We ran r²SCANh on MgBeSe2 (Cm) and found that its theoretical widest gap near the Fermi level is 3.900 eV and its theoretical gap between filled and empty levels is 3.900 eV. We ran hybrid DFT (HSE06) on silicon replacing oxygen (Si_O) (4-fold site) in tetragonal Zr₃GeO₈ (I4̄2m) (1 of 16 replaced) and found that its theoretical widest gap near the Fermi level is 1.806 eV and its theoretical gap between filled and empty levels is 1.806 eV.